DFT results

crystal; case; method; remark; Hf 4f7/2 relative binding energy (substrate line set to zero) [eV]; Hf 4f7/2 core-level shift excluding final-state screening, relative to the same line of the substrate [eV]; ΔBE_final(Hf 4f7/2) vs. substrate peak [eV]
amorphous HfO2 with 6.7 OH groups/nm²; "Hf atom (in C7H11HfN; bonded to N and 5 C, and to 3 O of the surface) of the adsorbed product of the step O-H* + O-Hf(C5H5)(NMe2)2* → (O)2Hf(C5H5)(NMe2)* + HNMe2 (earlier: HfCp(NMe2)3 binds at O-H and loses NMe2 as HNMe2), adsorbed at a surface density of 0.84 × 10¹⁴ per cm²"; r2SCAN ΔSCF on r2SCAN+rVV10 geometries; "its lab check passed, but had no case like this; one small patch, and a learned potential made the glass; the product may have lower forms; less sure for a transition metal in a compound"; 0.05; 0.00; 0.05